DFT results

dimerized silicon (100)-(2×1) with one Si–H bond per dimer atom, reaction Si-H* + SiHCl3 → Si-Cl* + SiH2Cl2 (ligand's swap with surface hydrogen), calculated in a cell of 1.18 square nanometers by r²SCAN+rVV10 (remark: its k-points omit Γ, so the gap may be too wide) => lowest unoccupied orbital energy of the slab on the vacuum scale after the step, once any gaseous product has left -3.78 eV
Si0.5Ge0.5(100)-(2×1):H (one H per dimer atom), etch step (*Ge)2(*GeH)Si(OH) + H2O(g) + H2O(g) → (*Ge)(*GeH)Si(OH)2 + *GeH + H2O(g) (H2O breaking the Si-Ge back bond, with a second H2O as the proton's relay), Si site with initial bond lengths Si-O 1.66 Å and Si-Ge 2.39, 2.39, 2.46 Å, breaking the 2.39 Å bond, 1.22 nm² cell by HSE06-D3(BJ)//r²SCAN+rVV10 (remark: its k-points omit Γ, so the gap may be too wide; one random arrangement of the alloy) => bottom of the slab's unoccupied states relative to vacuum at the end of the step, with any evolved gas removed -3.03 eV
α-cristobalite SiO2(101) with a surface Cl concentration of 4.9 × 10¹⁴ atoms/cm², etch step (*O)3SiCl + HF(g) + HF(g) → (*O)3SiF + HCl(g) + HF(g) (HF replacing Cl, with a second HF as the proton's relay), computational cell spanning 1.63 nm² in the surface plane by HSE06-D3(BJ)//r²SCAN+rVV10 => bottom of the slab's unoccupied states relative to vacuum at the end of the step, with any evolved gas removed -1.57 eV
hydroxylated α-Al2O3(0001), with 15.3 bridging OH per nm², reaction O-H* + AlMe2(OiPr) → O-AlMe2* + iPrOH (first ligand exchange), calculated in a cell of 1.37 square nanometers by HSE06-D3(BJ)//r²SCAN+rVV10 => lowest unoccupied orbital energy of the slab on the vacuum scale after the step, once any gaseous product has left -0.97 eV
Ge(111), with one H on each top Ge atom, etch step (*Ge)3GeH + HF(g) + NH3(g) → (*Ge)3GeF + H2(g) + NH3(g) (HF replacing H, with NH3 as the proton's relay), 1.25 nm² cell by r²SCAN+rVV10 (remark: its k-points omit Γ, so the gap may be too wide) => bottom of the slab's unoccupied states relative to vacuum at the end of the step, with any evolved gas removed -3.51 eV
hydroxylated monoclinic HfO2(001), with 7.6 bridging OH per nm², reaction O-H* + GaMe3 → O-GaMe2* + CH4 (first ligand exchange), calculated in a cell of 1.06 square nanometers by HSE06-D3(BJ)//r²SCAN+rVV10 => lowest unoccupied orbital energy of the slab on the vacuum scale after the step, once any gaseous product has left -1.65 eV
β-Si3N4(0001) with 6.0 NH2 and 6.0 NH per nm², etch step (*N)2(*NH)Si(SH) + HF(g) → (*N)2(*NH)SiF + H2S(g) (HF replacing SH), 1.50 nm² cell by HSE06-D3(BJ)//r²SCAN+rVV10 => bottom of the slab's unoccupied states relative to vacuum at the end of the step, with any evolved gas removed -0.74 eV
(10-10)-oriented AlN functionalized with a single NH2 at every surface Al site and a single H at every surface N site, reaction N-AlMe(OiPr)* + N → N-AlMe(OCMe2)* + NH (hydrogen abstraction by a radical; following N-H* + AlMe2(OiPr) → N-AlMe(OiPr)* + CH4; the grafted Al is bonded to one N and one NH2 of the surface), calculated in a cell of 0.93 square nanometers by HSE06-D3(BJ)//r²SCAN+rVV10 => lowest unoccupied orbital energy of the slab on the vacuum scale after the step, once any gaseous product has left -1.16 eV
a-InGaZnO4 at a surface coverage of 6.9 OH/nm², reaction O-GaCl2* + H2O → O-GaCl(OH)* + HCl (co-reactant's ligand exchange; following O-H* + GaCl3 → O-GaCl2* + HCl; the grafted Ga is bonded to one O and one OH of the surface), calculated in a cell of 1.16 square nanometers by HSE06-D3(BJ)//r²SCAN+rVV10 (remark: one patch of a glass that a learned potential made) => lowest unoccupied orbital energy of the slab on the vacuum scale after the step, once any gaseous product has left -4.64 eV
4H-SiC(000-1) (rest of the surface covered with H), reaction H(g) + CH3* → CH4(g) (abstraction by a radical) at a surface C atom, with H bound to one C next to the site, in a cell of 0.98 nm² by r²SCAN+rVV10 (remark: its k-points omit Γ, so the gap may be too wide) => lowest unoccupied orbital energy of the slab on the vacuum scale after the step, once any gaseous product has left -2.99 eV
fluorinated anatase TiO2(101), with 5.2 terminal F and 5.2 bridging F per nm², etch step *TiF2 + *O + HF(g) + HF(g) → *TiF2-F + *O-H + HF(g) (HF splitting its H-F bond over TiF2 and O, with a second HF as the proton's relay), computational cell spanning 1.16 nm² in the surface plane by HSE06-D3(BJ)//r²SCAN+rVV10 => bottom of the slab's unoccupied states relative to vacuum at the end of the step, with any evolved gas removed -6.45 eV